Simulation summary

amorphous InGaZnO4 of low density (5.53 g/cm³), O atom (bonded to 2 Ga and 1 Zn; 2.46 Å from the defect) at an O vacancy holding one H (charge -1; as H on metal; the missing O was bonded to 2 In and 1 Ga; nearest metals In at 1.4 Å, In at 2.1 Å, Ga at 2.7 Å, Ga at 3.2 Å and Zn at 3.2 Å) | r²SCAN (remark: such values missed their lab check; a learned potential made the glass; it may ionize in a larger cell; metals trap two of the electrons, and in HSE06 such forms are almost never as stable as charge +1) | ¹⁷O quadrupolar coupling constant C_Q: -3.93 MHz | quadrupolar asymmetry parameter ηQ: 0.79
otherwise H-covered Ge(110), reaction CH3* + H* → CH4(g) (recombinative desorption) at two bonded surface atoms (Ge-CH3 and Ge-H), 1.36 nm² cell | r²SCAN+rVV10 (remark: this method missed its lab check on barriers; a higher saddle may lie on the way; the surface rearranged as it relaxed) | activation energy barrier (Ea): 2.55 eV | reverse barrier height with respect to the products in their adsorbed state: 1.73 eV
tetragonal P42/nmc HfO₂ co-doped with V on 3.12% of cation sites and N on 1.56% of anion sites, fully relaxed, single Hf₃₁VO₆₃N SQS | r²SCAN+rVV10 (remark: the tetragonal cell is distorted, and is tetragonal only on average) | volumetric mass density: 10.315 g cm⁻³ | effective polar optical phonon frequency: 256 cm-1
pair of neutral B and La atoms in vacuum, lowest-energy state found, with respect to the isolated atoms | scalar-relativistic LDA (remark: not checked against measurements) | energy relative to the separated atoms at R = 1 Å: 51.31 eV | energy relative to the separated atoms at R = 1.1 Å: 31.04 eV | energy relative to the separated atoms at R = 1.2 Å: 17.97 eV | energy relative to the separated atoms at R = 1.3 Å: 9.817 eV | energy relative to the separated atoms at R = 1.4 Å: 4.821 eV | energy relative to the separated atoms at R = 1.5 Å: 1.632 eV
zincblende BP, As(P), charge q = 0, n_def = 1×10²⁰ cm⁻³ | HSE06 (partly with r²SCAN force constants) + T-matrix and Boltzmann transport (remark: the same calculation in r2SCAN missed its lab check) | thermal conductivity (lattice part, 200 K): 360 W/mK | thermal conductivity (lattice part, 400 K): 164 W/mK | thermal conductivity (lattice part, 600 K): 114 W/mK
SiCl₄ on an initially clean (110) surface of InP, not dissociated, surface concentration 0.68E14 cm-2 | r²SCAN+rVV10 (remark: at best metastable, as a reacted form is lower in r2SCAN+rVV10) | shortest Cl-In bond length between adsorbate and surface: 3.13 Å | maximum change in Si–Cl bond length upon adsorption: 0.018 Å
α-quartz SiO₂ in P3₂21, Mg(Si), charge -1, spin 1/2, about C1 symmetry, nucleus: O with 2 Si at 1.61 to 1.62 Å, 2.58 Å from the atom with the most spin | PBEsol on HSE06 geometries (remark: HSE06, which gave the structure, may spread the hole too far) | ¹⁷O A_iso: -0.42 MHz | uniaxial hyperfine constant b of the oxygen-17 nucleus (A∥ = a + 2b): -9.44 MHz | e²qQ/h for ¹⁷O: -4.99 MHz | spin density integrated over the atom's Voronoi cell: 0.055 electrons
Ge-doped monoclinic Hf₀.₅Zr₀.₅O₂ (P21/c) with 6.25% of cation sites substituted, fully relaxed, single Hf₁₅Zr₁₅Ge₂O₆₄ SQS | r²SCAN+rVV10 | Bader charge of Ge (average): 2.52 e | Bader charge of Hf (average): 2.72 e | Bader charge of Zr (average): 2.69 e | Bader charge of O (average): -1.35 e
AlHCl₂* → AlHCl* + Cl* on Al/Ni-terminated NiAl(110) | harmonic transition-state theory on RPBE//rev-vdW-DF2 (remark: no saddle was found on the path) | log10 k_fwd (s⁻¹) at 200 °C: 7.5 | log10 k_fwd (s⁻¹) at 300 °C: 8.7 | log10 k_fwd (s⁻¹) at 400 °C: 9.5 | base-10 logarithm of the per-site reverse rate constant in s⁻¹ at 300 °C and unit coverages: 12.9 | log10 of the reactive sticking probability at 300 °C: 0.0
CuAu-I ordered InGaAs2 in P-4m2, vacancy of In, an ordered alloy, in its lowest form at each charge | HSE (remark: it may have changed its form; not checked against measurements) | Fermi level above EV at which the stable charge state changes between -1 and -2, with +2% biaxial strain in the (001) plane: 0.418 eV
interstitial O in the Σ5 (210)[001] symmetric tilt GB of the L1_2 phase Al₃Sc, one segregated atom for every 1.12 nm² of boundary | RPBE (remark: not checked against measurements) | Rice-Wang change in work of separation per solute atom, solute left in its as-cleaved position (negative if embrittling): 0.24 eV
V_O + H near the interface of a-SiO₂ on a-InGaZnO₄ (model 2), in the amorphous InGaZnO₄, 3.4 Å away from interface 2 | HISS (remark: one site in one model; the glass itself may hold the carrier; the passivant doesn't stay bonded at the defect; includes a wider rearrangement of the stack; its depth differs with its charge; the same calculation in HSE06 missed its lab check) | +3/+1 trap level above the valence band edge of amorphous InGaZnO₄: 2.72 eV
interstitial hydrogen near the SiO₂-on-Si₀.₇₅Ge₀.₂₅(110) interface, Si₀.₇₅Ge₀.₂₅ strained to Si, 0.6 Å into the Si0.75Ge0.25 from interface 2, bonded to 1 O at charge +1, bonded to 1 Si at charge -1 | HSE (remark: one site in one model; shallow levels aren't counted; its depth differs with its charge) | q(EF = E_VBM), Si₀.₇₅Ge₀.₂₅: 1 e | favored charge state under n-type-limit conditions, EF = EC of Si₀.₇₅Ge₀.₂₅: -1 e
hexagonal Au₂Ba in P6/mmm, after r2SCAN structural relaxation | GGA-PBEsol | ρλ along the a axis at constant λ: 19.9 ×10⁻¹⁶ Ω m² | resistivity–mean free path product for transport along c, constant-λ approximation: 36.7 ×10⁻¹⁶ Ω m² | ratio λ/⟨σ⟩ of mean free path to direction-averaged conductivity (constant λ): 23.5 ×10⁻¹⁶ Ω m²
HNEtMe adsorbed on hydroxylated monoclinic HfO2(-111), with 2.3 terminal OH and 2.3 bridging OH per nm², coverage 0.76 per nm², intact | HSE06-D3//r²SCAN+rVV10 (remark: not checked against measurements) | electronic adsorption energy ΔE_ads, exothermic negative: -1.55 eV
the gas-phase dissociative electron attachment e⁻ + BMe2(NCO) → BMe(NCO)⁻ + CH3 | r²SCAN-D4//ωB97X-D3(BJ) (remark: not checked against measurements) | thermochemical onset at 0 K: 3.67 eV
gaseous ZrCl3(NCO), name: trichloro(isocyanato)zirconium | ωB97X-D3(BJ) | r(Zr-Cl) (center to ligand): 2.319 Å | distance between the zirconium and nitrogen atoms: 2.004 Å | angle subtended at Zr by two Cl atoms: 110 deg | Cl–Zr–N valence angle: 109 deg
otherwise clean Si(001)-2×1, with one P atom in the nearest like top site that isn't bonded to the site, reaction SiH2* → SiH* + H* (decomposition of an adsorbed fragment; the group's H moves to a surface Si atom that is bonded to its site) bridging neighbouring atoms of two dimers in one row (Si and Si), 2.36 nm² cell | rev-vdW-DF2//r²SCAN+rVV10 (remark: not checked against measurements) | reaction energy to the product at the most stable site found: -0.51 eV
gas-phase reaction AlH3 + HF → AlH2F + H2 | ωB97M-V//PBE0-D3(BJ) | heat of reaction at 298 K (ΔH, negative if exothermic): -174.4 kJ mol⁻¹ | ΔGr at 298 K and 1 bar: -172 kJ mol⁻¹ | ΔGr at 500 K and 1 bar: -170 kJ mol⁻¹ | ΔGr at 700 K and 1 bar: -169 kJ mol⁻¹
reactant complex of the gas-phase oxidative addition Rh(C2H4)(acac) + HCl → RhH(C2H4)(acac)Cl, singlet; acac: acetylacetonate | ωB97X-D3(BJ) | ΔS with respect to the free reactants at 298 K and 1 bar: -135.0 J/(mol K) | net charge of the first reactant fragment from Hirshfeld population analysis: -0.17 e
an isolated pair of neutral Ca and Cr atoms, lowest electronic state found, relative to the separate atoms | scalar-relativistic ωB97M-V (remark: not checked against measurements) | energy relative to the separated atoms at R = 1.1 Å: 46.01 eV | energy relative to the separated atoms at R = 1.2 Å: 30.04 eV | energy relative to the separated atoms at R = 1.3 Å: 19.67 eV | energy relative to the separated atoms at R = 1.4 Å: 13.01 eV | energy relative to the separated atoms at R = 1.5 Å: 8.845 eV | energy relative to the separated atoms at R = 1.6 Å: 6.342 eV
gas-phase dissociative electron attachment e⁻ + Al(MeCp)Me → Al(MeCp) + CH3⁻ | ωB97M-V//ωB97X-D3(BJ) (remark: not checked against measurements) | thermochemical onset at 0 K: 0.90 eV
F-43m InAs with [S_As] = 1.1×10²¹ cm⁻³ (6.25% of As sites), neutral dopants in a periodic supercell, lattice constants fixed at the undoped r2SCAN+rVV10 values, without SOC | HSE06 on r²SCAN geometries (remark: not checked against measurements) | root-mean-square matrix element for electron scattering by dopants, multiplied by the cell volume, at wavevector transfer 1.03 Å⁻¹ and 1.19 eV from the band edge: 54 eV Å³
bare, flat fcc Ir(100) surface, (1×1) slab | r²SCAN | first-to-second-layer spacing relaxation, Δd12 (contraction negative): -5.5 %
Si0.5Ge0.5(100)-(2×1), with one H on each dimer atom, reaction Si-H* + Si2H6 → Si-SiH2(SiH3)* + H2, 1.22 nm² cell | optB88-vdW//r²SCAN+rVV10 (remark: r2SCAN+rVV10 missed its lab check on barriers; one random arrangement of the alloy; other bonds change too) | activation barrier from the adsorbed state: 2.04 eV | ETS relative to the separated reactants: 1.58 eV
bare W(110) versus amorphous Si3N4 with 4.3 NH2 and 4.3 NH per nm², initial uptake of WCl5 after the inhibitor acetic acid (100 Pa; a layer with a one-molecule gap in each cell wherever it stays), precursor at 10 Pa | transition-state theory on optB88-vdW//r²SCAN+rVV10 (no better than guessing on published processes) (remark: r2SCAN+rVV10 missed its lab check on sticking probabilities; first steps on ideal surfaces, not a film's selectivity; one patch of a glass that a learned potential made; the limits are for a further step that takes 1 s or no time; the slab has a lower form; this approach missed its lab check on selectivity; uptake on Si3N4 is rough; uptake on W(110) is rough) | lower bound on log10(r_uptake on W(110) / r_uptake on Si₃N₄) at 250 °C: -7.5 | lower bound on log10(r_uptake on W(110) / r_uptake on Si₃N₄) at 400 °C: -5.7 | upper end of the range of log10(rate on W(110) / rate on Si₃N₄) for uptake at 250 °C: -6.0 | upper end of the range of log10(rate on W(110) / rate on Si₃N₄) for uptake at 400 °C: -4.6
isolated Ag adatom on graphene, non-reacted adsorption configuration | rev-vdW-DF2 (remark: the same calculation in r2SCAN+rVV10 missed its lab check) | atomic binding energy to the surface, referenced to the atom in vacuum (positive if bound): 0.18 eV
P42/nmc tetragonal modification of Hf₀.₅Zr₀.₅O₂, film constrained in plane to the (111) net of the polar phase, biaxially strained by -1%, own lowest-energy orientation, alloy modeled by one Hf₁₆Zr₁₆O₆₄ SQS | GGA-PBEsol (remark: not checked against measurements) | min(apc, bpc, cpc): 5.044 Å | middle pseudocubic lattice parameter: 5.046 Å | length of the longest pseudocubic cell edge: 5.176 Å
model native oxide of Cu: Cu₂O(100), bridging OH coverage 5.6 per nm², reaction Ru(tmm)(CO)3 → Ru(tmm)(CO)2* + CO (Ru(tmm)(CO)3 = tricarbonyl(trimethylenemethane)ruthenium) at a full inhibitor layer of acetic acid (bound by AcOH + OH* → C2H3O2* + H2O; 5.6 per nm²), at a gas pressure of 10 Pa, in a 1.43 nm² simulation cell | transition-state theory on optB88-vdW//r²SCAN+rVV10 (remark: not checked against measurements; a surface atom is drawn up, over an unknown barrier; from a constrained structure, not a true saddle; its electronic state is in doubt; with estimated vibrations) | log10 of the forward rate constant from the adsorbed state (s⁻¹) at 250 °C: -28.6
O_i in a-In₂O₃, at a site where it rests at charge 0 as a peroxide ion, with O bonded to In at 2.13 Å, and O bonded to In at 2.11 Å, In at 2.17 Å, Fermi level at the conduction band minimum, against ½O2 | DD-PBE0 (remark: a learned potential made the glass; not checked against measurements, and a related check on crystals missed; one site in one model; includes a lasting rearrangement of the glass) | E_form, charge state -2: -0.62 eV
unsupported 8-cation-layer (011) slab cleaved from ferroelectric o-ZrO₂ (Pca21), polar axis along c, 3 O replaced by NH on each surface per 38 Å² cell | r²SCAN+rVV10 (remark: not checked against measurements; it may have no barrier to the lower form; only metastable) | cation interlayer distance d_1,2, counted from the positive polar face: 1.514 Å | cation interlayer distance d_2,3, counted from the positive polar face: 1.879 Å | cation interlayer distance d_3,4, counted from the positive polar face: 1.876 Å | cation interlayer distance d_4,5, counted from the positive polar face: 1.766 Å | cation interlayer distance d_5,6, counted from the positive polar face: 1.762 Å | cation interlayer distance d_6,7, counted from the positive polar face: 1.900 Å
pair of neutral Fe and Hf atoms in vacuum, lowest-energy state found, with respect to the isolated atoms | scalar-relativistic PBE0 (remark: not checked against measurements) | energy relative to the separated atoms at R = 0.3 Å: 10254.1 eV | energy relative to the separated atoms at R = 0.35 Å: 6798.1 eV | energy relative to the separated atoms at R = 0.4 Å: 4589.2 eV | energy relative to the separated atoms at R = 0.45 Å: 3178.8 eV | energy relative to the separated atoms at R = 0.5 Å: 2263.6 eV | energy relative to the separated atoms at R = 0.6 Å: 1212.9 eV